formula  space group  case  theory  result
silver indium diselenide  R-3m  biaxially strained by -1.5% in the (11-20) plane  r2SCAN+D4  density of states N(E) averaged over approximately E$_F$ ± 0.2 eV 0.212 states/eV per atom; mean carrier speed at the Fermi energy 3.630 10⁵ m/s; energy relative to the unstrained structure 3.578 meV/atom; ⟨σ$_∥$⟩ (tension positive) -1.746 GPa
AgAl$_4$Cu  P4/mmm  -  LDA  density of states N(E) averaged over approximately E$_F$ ± 0.2 eV 0.255 states/eV per atom
RhTi$_4$Zr  P4/mmm  -  HISS  density of states N(E) averaged over approximately E$_F$ ± 0.2 eV 0.529 states/eV per atom
HfSeTe  P3m1  +3.6% uniaxial strain along [11-20], other dimensions held  mBEEF  density of states N(E) averaged over approximately E$_F$ ± 0.2 eV 0.163 states/eV per atom
Si$_6$TaTiW  Fmm2  -  HSE12s  density of states N(E) averaged over approximately E$_F$ ± 0.2 eV 0.201 states/eV per atom
Al$_2$CTi$_6$  P-62m  at the lattice parameters of Ti$_6$Ga$_2$C  LDA  density of states N(E) averaged over approximately E$_F$ ± 0.2 eV 0.865 states/eV per atom
MoRu$_6$W  P-6m2  -  HSEsol  density of states N(E) averaged over approximately E$_F$ ± 0.2 eV 0.794 states/eV per atom
AlLuOY$_2$  P4/mmm  -  r2SCAN  density of states N(E) averaged over approximately E$_F$ ± 0.2 eV 0.602 states/eV per atom